According to DFT (r2SCAN), Ga incorporated on the Si sublattice (site 3 of 5) in PbSi5Ge6 (P3m1) (20% Ga substitution) has a DOS within ~0.4 eV of EF of 0.145 states/eV per atom.
According to DFT (LDA), a thin film exposing the (111) face of cobalt (ca. 8 Å thick) has an E_vac − EF of 5.34 eV.
According to DFT-PBEsol, Nb incorporated on the Re sublattice in Li2IrReO6 (R3) (on 1 of 4 sublattice sites) has an a of 5.069 Å, a unit-cell edge length c of 13.39 Å, an average distance from the dopant site to its 6 nearest neighbors of 1.966 Å and a lattice volume change on a per-atom basis of 0.858 %.
According to DFT-PBE, ZrNiSi2 (Pmn2_1) has an a of 3.877 Å, a b-axis lattice constant of 5.718 Å, a unit-cell edge length c of 5.229 Å, a calculated density of 5.905 g/cc, a mean nearest-neighbor separation of 2.465 Å and a closest atom–atom distance of 2.365 Å.